First-principles data

reaction Rh(EtCp)(cod)* + O* → Rh(cyclo[C(CHCH3)CHCHCHCH])(cod)* + OH* on Rh(211) precovered with 7.9 O per nm², 1.78 nm² cell, cod: 1,5-cyclooctadiene by r2SCAN+rVV10//rev-vdW-DF2 (remark: the same calculation in rev-vdW-DF2 missed its lab check on clean surfaces' barriers; the layer rearranges into a higher form than its reference, and a lower one may exist; the slab's lower magnetic state isn't used) => activation energy E_a (reference: reactants adsorbed separately) 1.17 eV
reaction MoH2(EtCp)2* + H* → MoH(EtCp)2* + H2* on Mo(110) precovered with 9.1 H per nm², supercell area of 1.75 nm² by RPBE//rev-vdW-DF2 (remark: an adsorbate's ring lies on the surface, and has nearly left its metal; the barrier may be too high, as the path starts above the reactants' lowest state) => activation energy E_a (reference: reactants adsorbed separately) 2.37 eV
step in which adsorbed CC(O)CCHO and adsorbed O react to give adsorbed CC(O)CCO and adsorbed OH on Ir(100) by r2SCAN+rVV10//rev-vdW-DF2 (remark: the same calculation in rev-vdW-DF2 missed its lab check; a much lower path may exist) => activation energy E_a (reference: reactants adsorbed separately) 1.65 eV
the reaction Al(CH3)2Cl* + ZrBr4* → Al(CH3)2BrCl* + ZrBr3* on Al-terminated D023-ZrAl3(110) by optB88-vdW//rev-vdW-DF2 (remark: the same calculation in rev-vdW-DF2 missed its lab check; the saddle is only one stage's, and another may be higher; a much lower path may exist; DFT didn't follow the whole path) => activation energy E_a (reference: reactants adsorbed separately) 1.65 eV